First-principles data

According to WC, BaSrTi2O6 [Fm-3m] (+0.5% biaxial strain in the (110) plane) has a theoretical band gap of 1.66 eV. Experimentally, Ba0.5Sr0.5TiO3 (alloy, Pm-3m) has an optical gap of 3.96 eV (film).
At the HSE06@PBE level, In₃GaAl₂N₆ (indium gallium aluminum nitride) [P3m1, trigonal] (+1% biaxial strain in the (10-10) plane) shows a theoretical band gap of 1.12 eV.
According to DFT (PBE), a 2D form of WSTe has a theoretical band gap of 1.23 eV.
According to DFT (PBEsol), ordered Sn₀.₅Ge₀.₅Te [P4/mmm, tetragonal] (+2% biaxial strain in the (100) plane) has a theoretical band gap of 0.00 eV.
At the HSE06@PBE level, ordered ZnS₀.₂₅Se₀.₅Te₀.₂₅ [P3m1, trigonal] (+2.4% biaxial strain in the (0001) plane) shows a theoretical band gap of 1.25 eV.
According to PBEsol+D3(BJ), ordered Cd₀.₈Hg₀.₂S [P3m1, trigonal] (-0.8% uniaxial strain along [0001]) has a theoretical band gap of 0.75 eV.
According to GFN1-xTB (tight binding), ordered Ge₀.₈Si₀.₂ [C2/m, monoclinic] (-0.8% biaxial strain in the (100) plane) (remark: doubtful: the gap is so narrow that the bands may be crossed or inverted) has a theoretical band gap of 0.13 eV. In the lab, unstrained Ge0.8Si0.2 (alloy, Fd-3m) shows a band gap of 0.86 eV (single crystal).
At the HSE06 hybrid DFT level, rutile-type cobalt(II) fluoride shows a theoretical band gap of 4.97 eV.
At the WC level, Al2TaNbO8 [Cm] shows a theoretical band gap of 3.54 eV.
At the PBE0 level, RbIF2 [R-3m] (on the lattice of CsIF2) shows a theoretical band gap of 4.82 eV.
According to DFT-LDA, SrCuOS [Pm, monoclinic] (-3% uniaxial strain along [100], other dimensions held) has a theoretical band gap of 0.00 eV.
According to DFT (PBEsol), Lu₂ScTl₉ intermetallic [P3̄m1, trigonal] has a theoretical band gap of 0.00 eV.